cubic In<sub>2</sub>O<sub>3</sub>, Zn substituting for In, charge 0, spin 1/2, on the In site with 6 O at a mean 2.19 Å, about C2 symmetry, nucleus: In with 6 O at 2.12 to 2.24 Å, 2.24 Å from the atom with the most spin, mean of 2 alike by r²SCAN on HSE06 geometries (remark: a lower, rearranged state exists; the isotropic part lacks core polarization) → ¹¹⁵In isotropic hyperfine constant -67.9 MHz, anisotropic ¹¹⁵In hyperfine interaction constant b (A∥ = a + 2b) -0.65 MHz
InGaZnO4 in P2/m, Zn on In's site, Ga and Zn ordered in rows, charge +1, spin 1, on the In site with 6 O at a mean 2.19 Å, about Cs symmetry, nucleus: In with 6 O at 2.14 to 2.22 Å, 2.19 Å from the atom with the most spin, mean of 2 alike by PBEsol on HSE06 geometries (remark: the isotropic part lacks core polarization) → ¹¹⁵In isotropic hyperfine constant -51.0 MHz, anisotropic ¹¹⁵In hyperfine interaction constant b (A∥ = a + 2b) -0.13 MHz